With DFT-PBE, we obtain for Ta3VO6 (P-1, #2) a net spin moment of 0.00 μB/atom.
Calculations on Nd4Fe3O12 (R-3) with r2SCAN+U (remark: 4f moments left out; the magnetic order is undecided) yield a net spin moment of 0.63 μB/atom.
Calculations on lithium zinc thiophosphate (I-4, #82) with r2SCANh yield a net spin moment of 0.00 μB/atom.
With HSEsol, we obtain for strontium selenogallate (Cccm, #66) a net spin moment of 0.00 μB/atom.
Calculations on LiZnMn2S4 (Pc) with DFT-r2SCAN yield a net spin moment of 1.12 μB/atom.
With DFT-r2SCAN, we obtain for BaY2PdO5 (P4/mbm) a net spin moment of 0.00 μB/atom.
Calculations on Lu2Au2In (P4_2/mnm, #136) with DFT-r2SCAN yield a net spin moment of 0.00 μB/atom.
Calculations on Gd2PBr2 (P3m1, #156) with r2SCAN+rVV10 yield a net spin moment of 0.10 μB/atom.
With DFT-r2SCAN, we obtain for K2Nb2WO9 (Cm, #8) a net spin moment of 0.00 μB/atom.
With DFT-PBEsol, we obtain for Li2Cr3Ni9P7 (P-6, #174) (remark: the magnetic order is undecided) a net spin moment of 0.00 μB/atom.
Calculations on BaNi2Sb2 (C2/m, #12) with DFT-r2SCAN yield a net spin moment of 0.00 μB/atom.
With r2SCAN+D4, we obtain for P4O2S6 (C2/c, #15) a net spin moment of 0.00 μB/atom.